{"compound": "Rh", "space_group": "Fm-3m, #225", "system": "substitutional-interstitial Cl-O pair (Cl on the Rh site), 108-site supercell, 2.30 Å apart, sharing no host neighbours, O beside 3 Rh", "method": "r2SCAN", "change in the relaxation volume on pairing [Å³]": -1.4, "largest displacement of a host atom [Å]": 0.23, "Bader charge of Cl [e]": -0.32, "shortest Cl-Rh distance [Å]": 2.28, "displacement of Cl off the lattice site [Å]": 0.68, "Bader charge of O [e]": -0.81}
{"compound": "hexagonal Ru", "space_group": "P6₃/mmc, hexagonal", "system": "Al_Ru + O_i defect complex, 96-site supercell, 1.72 Å apart, sharing no host neighbours, O beside 3 Ru", "method": "r2SCAN", "change in the relaxation volume on pairing [Å³]": -2.1, "largest displacement of a host atom [Å]": 0.18, "Bader charge of Al [e]": 2.13, "shortest Al-Ru distance [Å]": 2.44, "displacement of Al off the lattice site [Å]": 0.39, "Bader charge of O [e]": -1.18}
{"compound": "cubic RuAl", "space_group": "Pm3̄m, cubic", "system": "Si_Al + O_i defect complex, CsCl type structure, 108-site supercell, 3.36 Å apart, sharing no host neighbours, O beside 2 Al", "method": "r2SCAN", "change in the relaxation volume on pairing [Å³]": 0.1, "largest displacement of a host atom [Å]": 0.32, "Bader charge of Si [e]": 0.58, "shortest Si-Ru distance [Å]": 2.50, "displacement of Si off the lattice site [Å]": 0.07, "Bader charge of O [e]": -1.42}
{"compound": "cubic Co", "space_group": "Fm3̄m, cubic", "system": "Ru_Co + O_i defect complex, 108-site supercell, 3.07 Å apart, sharing 3 host neighbours, O beside 6 Co, parallel moments", "method": "r2SCAN", "change in the relaxation volume on pairing [Å³]": 0.0, "largest displacement of a host atom [Å]": 0.18, "Bader charge of Ru [e]": -0.32, "shortest Ru-Co distance [Å]": 2.50, "displacement of Ru off the lattice site [Å]": 0.04, "Bader charge of O [e]": -1.16}
{"compound": "cubic Mo", "space_group": "Im3̄m, cubic", "system": "Ta_Mo + C_i defect complex, 108-site supercell, 1.99 Å apart, sharing 4 host neighbours, C beside 5 Mo", "method": "r2SCAN", "change in the relaxation volume on pairing [Å³]": 0.3, "largest displacement of a host atom [Å]": 0.39, "Bader charge of Ta [e]": 0.79, "shortest Ta-Mo distance [Å]": 2.64, "displacement of Ta off the lattice site [Å]": 0.37, "Bader charge of C [e]": -1.56}
{"compound": "cubic Ir", "space_group": "Fm3̄m, cubic", "system": "oxygen-sulfur complex with each atom occupying its own iridium vacancy in an off-centre position, 108-site supercell, 5.41 Å apart, on lattice sites 4.72 Å apart, sharing no host neighbours, O beside 3 Ir, S beside 4 Ir", "method": "r2SCAN", "change in the relaxation volume on pairing [Å³]": 0.3, "largest displacement of a host atom [Å]": 0.14, "Bader charge of O [e]": -0.80, "shortest O-Ir distance [Å]": 2.00, "displacement of O off the lattice site [Å]": 1.13, "Bader charge of S [e]": -0.18}
{"compound": "cubic Cu", "space_group": "Fm3̄m, cubic", "system": "Mo-Ti complex formed by replacing two Cu atoms with one Mo and one Ti, 108-site supercell, 2.49 Å apart, on lattice sites 2.53 Å apart, sharing 4 host neighbours", "method": "r2SCAN", "change in the relaxation volume on pairing [Å³]": 0.2, "largest displacement of a host atom [Å]": 0.10, "Bader charge of Mo [e]": 0.34, "shortest Mo-Cu distance [Å]": 2.57, "displacement of Mo off the lattice site [Å]": 0.01, "Bader charge of Ti [e]": 1.31}